Computed values

We ran PBEsol on YTi2Co3 in P4/mmm, no. 123 (keeping the YHf2Co3 lattice) (remark: doubtful) and found that its density of states within about 0.2 eV of the Fermi level is 0.879 states/eV per atom, its magnetocrystalline anisotropy (positive for an easy axis) is -0.031 meV/atom and its orbital moment of the most magnetic element is 0.040 μB.
We ran sX-LDA on SrPdAs in P-6m2, no. 187 and found that its volume is 22.4 Å³ per atom.
We ran PBEsol+DMFT on VZnGa in P63/mmc, no. 194 (pressure: 3 GPa) and found that its largest lasting moment of a d shell in the paramagnet is 1.257 μB, its largest instantaneous moment of a d shell is 2.287 μB and its mass enhancement of the quasiparticles is 2.454.
We ran PBE on Y10FeCd3 in P63/mmc, no. 194 and found that its formation energy is -0.20 eV per atom.